{"compound": "Mg₆GeO₈", "space_group": "Fm3̄m", "system": "(001) in-plane biaxial strain of +0.8%", "method": "r2SCAN+rVV10", "mean electron effective mass [electron masses]": 0.37}
{"compound": "orthorhombic MgSiN2", "space_group": "Pna21", "system": "+0.8% uniaxial strain along [001]", "method": "hybrid DFT (HSE06)", "mean electron effective mass [electron masses]": 0.36}
{"compound": "Ba4NiNbO8", "space_group": "Cmmm", "method": "DFT (r2SCAN)", "mean electron effective mass [electron masses]": 0.90}
{"compound": "CsBrF₆", "space_group": "R3̄m", "system": "uniaxial [0001] strain of +3%", "method": "GLLB-SC", "remark": "doubtful", "mean electron effective mass [electron masses]": 5.52}
{"compound": "Ge₃Bi₂Te₆", "space_group": "R3̄m", "system": "[11̄00], [0001] shear strain component = +3.6%", "method": "r2SCAN+rVV10", "mean electron effective mass [electron masses]": 0.13}
{"compound": "C10H4Cl2N2S", "space_group": "P-1", "system": "at 6 GPa", "method": "mTASK", "remark": "doubtful", "mean electron effective mass [electron masses]": 1.43}
{"compound": "C₁₀H₆Se₂", "space_group": "P1̄", "system": "1 GPa", "method": "r2SCAN+rVV10", "mean electron effective mass [electron masses]": 1.20}
{"compound": "Bi₂Si₃Se₉", "space_group": "P6₃/m", "method": "SCAN", "mean electron effective mass [electron masses]": 0.64}